crystal	case	method	remark	result
monoclinic HfO$_2$	N$_{O}$–Mg$_{Hf}$ complex, charge 0, spin 1/2, on the O site with 3 Hf at a mean 2.08 Å, about C1 symmetry, nucleus: Hf with 6 O at 2.09 to 2.19 Å and 1 N at 2.21 Å, 2.21 Å from the atom with the most spin	PBEsol on HSE06 geometries	-	net spin within the atom's Voronoi cell -0.003 electrons
bare α-Al2O3(0001)	surface Al atom (bonded to 3 O, and to N of the adsorbate; 0.4 Å above the adsorbate-free surface's top heavy atom) beside intact adsorbed SiH2(NMe2)2, coverage 0.73 per nm²	HSE06 ΔSCF on r²SCAN+rVV10 geometries	its lab check passed, but had no case like this; partly dissociated, with a bond stretched by over 18%; its calibration, in a metal, may not carry over; a bond of the surface opens	Al 2p3/2 binding energy (referenced to the vacuum level of the adsorbate-free surface, calibrated to one measured line) 78.31 eV